crystal & theory & remark & result \\
\hline
adsorbed Mo monomer on a pseudomorphic Pt double layer on Ir(111) & transition-state theory on RPBE with r2SCAN+rVV10's prefactor & not checked against measurements; functionals disagree on its spin; the added element's arrangement is assumed; only a scale, as the barrier is under 3 kT & rate per path of hopping in the easiest direction (400 °C) 1.9e+11 s⁻¹ \\
one adsorbed Al atom on an Cu(111) substrate & transition-state theory on PBEsol with r2SCAN+rVV10's prefactor & the same calculation in r2SCAN+rVV10 missed its lab check on barriers; only a scale, as the barrier is under 3 kT & rate per path of hopping in the easiest direction (25 °C) 4e+11 s⁻¹; rate per path of hopping in the easiest direction (100 °C) 5.8e+11 s⁻¹; rate per path of hopping in the easiest direction (250 °C) 8.9e+11 s⁻¹; rate per path of hopping in the easiest direction (400 °C) 1.1e+12 s⁻¹ \\
single Cu adatom on the Mo(110) surface whose outermost layer is one-quarter Sb & transition-state theory on r2SCAN+rVV10 & not checked against measurements; a lower site may have been missed; the added element's arrangement is assumed & rate per path of hopping in the easiest direction (25 °C) 9.6 s⁻¹; rate per path of hopping in the easiest direction (100 °C) 2000 s⁻¹; rate per path of hopping in the easiest direction (250 °C) 840000 s⁻¹; rate per path of hopping in the easiest direction (400 °C) 2.4e+07 s⁻¹ \\
one adsorbed B atom on an Co(0001) substrate & transition-state theory on r2SCAN+rVV10 with RPBE's prefactor & this method missed its lab check on barriers & rate per path of hopping in the easiest direction (25 °C) 1.9e+10 s⁻¹; rate per path of hopping in the easiest direction (100 °C) 6.3e+10 s⁻¹; rate per path of hopping in the easiest direction (250 °C) 2.6e+11 s⁻¹ \\
single Mo adatom on 1 ML pseudomorphic Pd/W(110) & transition-state theory on r2SCAN+rVV10 & not checked against measurements; functionals disagree on its spin; the added element's arrangement is assumed & rate per path of hopping in the easiest direction (25 °C) 1.1e+08 s⁻¹; rate per path of hopping in the easiest direction (100 °C) 7.8e+08 s⁻¹; rate per path of hopping in the easiest direction (250 °C) 7.3e+09 s⁻¹; rate per path of hopping in the easiest direction (400 °C) 2.5e+10 s⁻¹ \\
a single Ru adatom on one layer of pseudomorphic Pt on Ru(0001) & transition-state theory on r2SCAN+rVV10 & not checked against measurements; the added element's arrangement is assumed & rate per path of hopping in the easiest direction (25 °C) 1.7e+10 s⁻¹; rate per path of hopping in the easiest direction (100 °C) 4.3e+10 s⁻¹ \\
a single Ge adatom on Si(111), with one H on each top Si atom & transition-state theory on PBEsol & the same calculation in r2SCAN+rVV10 missed its lab check on barriers; it has partly or wholly broken a bond of the surface; the prefactor is assumed, and may be tenfold off & rate per path of hopping in the easiest direction (25 °C) 0.24 s⁻¹; rate per path of hopping in the easiest direction (100 °C) 150 s⁻¹; rate per path of hopping in the easiest direction (250 °C) 250000 s⁻¹; rate per path of hopping in the easiest direction (400 °C) 1.6e+07 s⁻¹ \\
single Y adatom on 1L-MoS₂ & transition-state theory on r2SCAN+rVV10 & this method missed its lab check on barriers; the search for paths was incomplete; a saddle lies slightly off the traced path & rate per path of hopping in the easiest direction (25 °C) 6.3e+06 s⁻¹; rate per path of hopping in the easiest direction (100 °C) 9.5e+07 s⁻¹; rate per path of hopping in the easiest direction (250 °C) 2.1e+09 s⁻¹; rate per path of hopping in the easiest direction (400 °C) 1.2e+10 s⁻¹ \\
Os monomer on Os(0001) & transition-state theory on PBEsol with r2SCAN+rVV10's prefactor & the same calculation in r2SCAN+rVV10 missed its lab check on barriers & rate per path of hopping in the easiest direction (25 °C) 0.11 s⁻¹; rate per path of hopping in the easiest direction (100 °C) 57 s⁻¹; rate per path of hopping in the easiest direction (250 °C) 71000 s⁻¹; rate per path of hopping in the easiest direction (400 °C) 3.7e+06 s⁻¹ \\
a single Zn adatom on bare monoclinic ZrO2(-111) & transition-state theory on HSE06//r2SCAN+rVV10 with r2SCAN+rVV10's prefactor & the same calculation in r2SCAN+rVV10 missed its lab check on barriers; only a scale, as the barrier is under 3 kT & rate per path of hopping in the easiest direction (25 °C) 3e+12 s⁻¹; rate per path of hopping in the easiest direction (100 °C) 4.3e+12 s⁻¹; rate per path of hopping in the easiest direction (250 °C) 6.5e+12 s⁻¹; rate per path of hopping in the easiest direction (400 °C) 8.2e+12 s⁻¹ \\
a single N adatom on Ta(110) & transition-state theory on PBEsol with r2SCAN+rVV10's prefactor & the same calculation in r2SCAN+rVV10 missed its lab check on barriers & rate per path of hopping in the easiest direction (25 °C) 1.4e-13 s⁻¹; rate per path of hopping in the easiest direction (100 °C) 2.1e-08 s⁻¹; rate per path of hopping in the easiest direction (250 °C) 0.016 s⁻¹; rate per path of hopping in the easiest direction (400 °C) 30 s⁻¹ \\
single aluminum adatom on the (111) surface of TiN with a full monolayer of oxygen where the next nitrogen layer would be & transition-state theory on r2SCAN+rVV10 & this method missed its lab check on barriers; an idealized termination & rate per path of hopping in the easiest direction (25 °C) 110 s⁻¹; rate per path of hopping in the easiest direction (100 °C) 20000 s⁻¹; rate per path of hopping in the easiest direction (250 °C) 7.9e+06 s⁻¹; rate per path of hopping in the easiest direction (400 °C) 2.2e+08 s⁻¹ \\
one W atom adsorbed on bare NiSi(010) (Pnma, b < a and b < c) & transition-state theory on RPBE with r2SCAN+rVV10's prefactor & the same calculation in r2SCAN+rVV10 missed its lab check on barriers; the thin slab distorts; the surface is metastable, as it has a lower form & rate per path of hopping in the easiest direction (25 °C) 8.8e-28 s⁻¹; rate per path of hopping in the easiest direction (100 °C) 8.9e-20 s⁻¹; rate per path of hopping in the easiest direction (250 °C) 1.2e-10 s⁻¹; rate per path of hopping in the easiest direction (400 °C) 1.4e-05 s⁻¹ \\
a single Rh adatom on Rh(111) with a quarter monolayer of I & transition-state theory on RPBE & not checked against measurements; the added element's arrangement is assumed; the prefactor is assumed, and may be tenfold off & rate per path of hopping in the easiest direction (25 °C) 4.2e+06 s⁻¹; rate per path of hopping in the easiest direction (100 °C) 9.1e+07 s⁻¹; rate per path of hopping in the easiest direction (250 °C) 3.3e+09 s⁻¹; rate per path of hopping in the easiest direction (400 °C) 2.6e+10 s⁻¹ \\
a single H adatom on Ni(100) & transition-state theory on RPBE & the same calculation in r2SCAN+rVV10 missed its lab check on barriers; only a scale, as the barrier is under 3 kT & rate per path of hopping in the easiest direction (25 °C) 9.4e+10 s⁻¹; rate per path of hopping in the easiest direction (100 °C) 2.3e+11 s⁻¹; rate per path of hopping in the easiest direction (250 °C) 6e+11 s⁻¹; rate per path of hopping in the easiest direction (400 °C) 9.9e+11 s⁻¹ \\
isolated iridium adatom on the (0001) surface of titanium subjected to 1.5% tensile biaxial strain & transition-state theory on RPBE with PBEsol's prefactor & not checked against measurements & rate per path of hopping in the easiest direction (25 °C) 3.3e+07 s⁻¹; rate per path of hopping in the easiest direction (100 °C) 3.1e+08 s⁻¹; rate per path of hopping in the easiest direction (250 °C) 4e+09 s⁻¹; rate per path of hopping in the easiest direction (400 °C) 1.6e+10 s⁻¹ \\
a single Mo adatom on bare MgO(100) & transition-state theory on HSE06//r2SCAN+rVV10 with r2SCAN+rVV10's prefactor & the same calculation in r2SCAN+rVV10 missed its lab check on barriers & rate per path of hopping in the easiest direction (25 °C) 3e+09 s⁻¹; rate per path of hopping in the easiest direction (100 °C) 9.3e+09 s⁻¹; rate per path of hopping in the easiest direction (250 °C) 3.4e+10 s⁻¹ \\
lone Au adatom on the bare (001) facet of tetragonal W₂N (isotypic with β-Mo₂N) & transition-state theory on RPBE with rev-vdW-DF2's prefactor & the same calculation in r2SCAN+rVV10 missed its lab check on barriers; the surface is metastable, as it has a lower form & rate per path of hopping in the easiest direction (25 °C) 450 s⁻¹; rate per path of hopping in the easiest direction (100 °C) 41000 s⁻¹; rate per path of hopping in the easiest direction (250 °C) 7.1e+06 s⁻¹; rate per path of hopping in the easiest direction (400 °C) 1.2e+08 s⁻¹ \\
Cu_1 on clean InP(110) & transition-state theory on rev-vdW-DF2 with r2SCAN+rVV10's prefactor & the same calculation in r2SCAN+rVV10 missed its lab check on barriers; the prefactor is assumed, and may be tenfold off & rate per path of hopping in the easiest direction (25 °C) 5.4e+07 s⁻¹; rate per path of hopping in the easiest direction (100 °C) 4.4e+08 s⁻¹; rate per path of hopping in the easiest direction (250 °C) 4.8e+09 s⁻¹; rate per path of hopping in the easiest direction (400 °C) 1.8e+10 s⁻¹ \\
H_1 on clean AlN(10-10) & transition-state theory on rev-vdW-DF2 with r2SCAN+rVV10's prefactor & the same calculation in r2SCAN+rVV10 missed its lab check on barriers & rate per path of hopping in the easiest direction (25 °C) 1.9e-10 s⁻¹; rate per path of hopping in the easiest direction (100 °C) 8.1e-06 s⁻¹; rate per path of hopping in the easiest direction (250 °C) 1.6 s⁻¹; rate per path of hopping in the easiest direction (400 °C) 1500 s⁻¹ \\
a single Al adatom on Al(111) under 3% of biaxial compression & transition-state theory on PBEsol with r2SCAN+rVV10's prefactor & not checked against measurements; only a scale, as the barrier is under 3 kT & rate per path of hopping in the easiest direction (25 °C) 1.7e+12 s⁻¹; rate per path of hopping in the easiest direction (100 °C) 1.9e+12 s⁻¹; rate per path of hopping in the easiest direction (250 °C) 2.2e+12 s⁻¹; rate per path of hopping in the easiest direction (400 °C) 2.4e+12 s⁻¹ \\